First-principles data

Task: estimate the r2SCAN+SOC result for the (100) surface of TaNb2Ge2 (space group P4/mbm) (10.2 Å film).
Answer: computed band gap Eg 0.0 eV

Q: What does DFT (LDA) give for silicon(110) surface (space group C2/m) (10.8 Å slab, dangling bonds saturated with H)?
A: The computed band gap Eg is 1.8 eV.
Measurements on bulk Si (α) find a band gap of 1.1 eV.

Task: estimate the DFT-PBEsol result for MgCdTa2Cu8 (space group P-4m2).
Answer: computed band gap Eg 0.0 eV

Q: What does r2SCAN0 give for Ba4N2BrI (space group C2/m)?
A: The computed band gap Eg is 2.8 eV.

Task: estimate the DFT-r2SCAN result for PdAu6In2(100) surface (space group C2/m) (8.9 Å thick layer).
Answer: computed band gap Eg 0.0 eV

Task: estimate the DFT-HSE06 result for Sc2ZnAl3 (space group R-3m).
Answer: computed band gap Eg 0.0 eV

Task: estimate the DFT-PBEsol result for Pd3PtNi4Sn8 (space group I4mm).
Answer: computed band gap Eg 0.0 eV

Q: What does rMS-RPBEl give for a (110) film of HfPtNiIn (about 9 Å thick, with Ga for the outermost In)?
A: The computed band gap Eg is 0.0 eV.

Task: estimate the DFT-HSE06 result for Na2Li2HfO4(001) surface (space group C2/m) (18.4 Å thick layer).
Answer: computed band gap Eg 4.2 eV

Task: estimate the DFT-HSE06 result for SnGe5 (space group Cmc21).
Answer: computed band gap Eg 0.3 eV

Task: estimate the r2SCAN+D3(BJ) result for gallium selenide (space group Cm).
Answer: computed band gap Eg 1.5 eV
Measurements on GaSe (hexagonal layered) find a band gap of 2.03 eV (direct).

Task: estimate the DFT-HSE06 result for Ba8Zn3HgO12 (space group P1).
Answer: computed band gap Eg 3.6 eV

Q: What does DFT (LDA) give for half-Heusler MgPdSb(110) surface (19.9 Å thick layer)?
A: The computed band gap Eg is 0.0 eV.

Q: What does DFT-PBEsol give for MgZnHg2SeTe3 (space group Pmm2)?
A: The computed band gap Eg is 0.2 eV.

Q: What does DFT-HSE06 give for platinum monoboride(10-10) surface (space group P-3m1) (13.3 Å thick layer)?
A: The computed band gap Eg is 0.0 eV.

Task: estimate the HISS result for MnCo5Ga2(100) surface (space group I4/mmm) (4.0 Å thick layer).
Answer: computed band gap Eg 0.0 eV

Q: What does HISS give for Co2AgAl (space group P-6m2)?
A: The computed band gap Eg is 0.0 eV.

Task: estimate the DFT-HSE06 result for In2PAs(010) surface (space group Cm) (4.2 Å thick layer).
Answer: computed band gap Eg 2.3 eV

Task: estimate the DFT-HSE06 result for In4AlBP4As2 (space group P1).
Answer: computed band gap Eg 1.2 eV

Task: estimate the HSE12s result for a (101)-cut slab of Rh5Zn (~10 Å slab cut parallel to {331} of the cubic parent structure, with Ir occupying the outermost Rh sites).
Answer: computed band gap Eg 0.0 eV

Task: estimate the DFT-HSE06 result for europium hydride bromide(100) surface (space group P4/nmm) (10.1 Å thick layer).
Answer: computed band gap Eg 2.1 eV

Q: What does DFT (LDA) give for zirconium pyrophosphate(001) surface (space group Pnnm) (10.9 Å thick layer)?
A: The computed band gap Eg is 2.8 eV.

Q: What does r2SCAN+rVV10 give for TiSiGe(001) surface (space group P2/c) (8.4 Å thick layer)?
A: The computed band gap Eg is 0.0 eV.

Task: estimate the DFT-PBEsol result for BeCd3SeTe3 (space group Cm).
Answer: computed band gap Eg 0.8 eV

Q: What does HISS give for Zr8Au (space group I4/mmm)?
A: The computed band gap Eg is 0.0 eV.

Q: What does HSE12 give for LaAg2Sn2(100) surface (space group I4/mmm) (6.8 Å thick layer)?
A: The computed band gap Eg is 0.0 eV.

Q: What does DFT-PBEsol give for NaCa2NTe (space group C2/m) (remark: doubtful: it relaxed to a cell whose proportions differ from the given one's by over 8%)?
A: The computed band gap Eg is 0.0 eV.

Task: estimate the DFT-HSE06 result for Ga5N3As2 (space group C2).
Answer: computed band gap Eg 1.4 eV

Q: What does r2SCAN+rVV10 give for ZnMoF6 (space group R-3)?
A: The computed band gap Eg is 0.5 eV.

Q: What does r2SCAN+SOC give for PdBiSe(001) surface (space group P213) (9.6 Å thick layer)?
A: The computed band gap Eg is 0.0 eV.
Measurements on bulk PdBiSe (P213) find a band gap of 0 eV (a metal, no gap).

Task: estimate the DFT-PBEsol result for AuAl8 (space group I4/mmm).
Answer: computed band gap Eg 0.0 eV

Task: estimate the GW (G₀W₀@r2SCAN) result for the (100) surface of CaGa2SiN4 (space group I-42m) (7.4 Å film).
Answer: computed band gap Eg 1.6 eV